HfSnPtS6, Bi substituting for Pt in a sheet, 1 in 4 by HSE12 => valence band maximum below the vacuum level 6.89 eV
NaGaO₂, thin (010)-oriented layer, t ≈ 7 Å, outermost Na atoms replaced with Cu by r2SCAN meta-GGA => valence band maximum below the vacuum level 5.80 eV
CuGeNO(010) slab in Pmc2₁, film 6.7 angstroms in thickness by SOGGA => valence band maximum below the vacuum level 5.26 eV
Cd3ZnSe3Te in Cm, (010) surface, 10.7 Å film by HSE06 hybrid DFT => valence band maximum below the vacuum level 6.13 eV
KGaH₂(001) slab in Cmcm, film 18.0 angstroms in thickness by r2SCAN-L => valence band maximum below the vacuum level 2.70 eV
PbCO₂Cl(110) slab in C2/m, film 4.1 angstroms in thickness by HSE12s => valence band maximum below the vacuum level 7.89 eV
Hf₃Zr₂S₈Te₂ in Cm, freestanding sheet, N = 2 layers by optPBE-vdW => valence band maximum below the vacuum level 5.30 eV
FrLiPo(100) slab in P4/nmm, film 10.3 angstroms in thickness by r2SCAN meta-GGA => valence band maximum below the vacuum level 3.71 eV
Pb₃S₂Se(010) slab in P2₁/m, film 12.0 angstroms in thickness by GAM => valence band maximum below the vacuum level 4.28 eV
B₄PAs₂Sb(112̄0) slab in R3m, film 6.8 angstroms in thickness by r2SCAN meta-GGA => valence band maximum below the vacuum level 5.33 eV
CuAlSe₂(112̄0) slab in R3m, film 5.9 angstroms in thickness by r2SCAN+rVV10 => valence band maximum below the vacuum level 5.18 eV
PbZnTe2 in R3m, sheet, 1 layer by N12 (remark: doubtful) => valence band maximum below the vacuum level 5.21 eV
FeSeS in P213, (001) surface, 8.3 Å film by r2SCAN+rVV10 => valence band maximum below the vacuum level 5.13 eV
Tl₃ClBr₂(100) slab in Immm, film 11.5 angstroms in thickness by DFT-LDA => valence band maximum below the vacuum level 5.58 eV
ZrSnS3Se in Pmn21, sheet, 1 layer by rMS-RPBEl (remark: doubtful) => valence band maximum below the vacuum level 6.31 eV
YTaIr₂Sb₂(010) slab in Pmn2₁, film 9.0 angstroms in thickness by r2SCAN meta-GGA => valence band maximum below the vacuum level 3.36 eV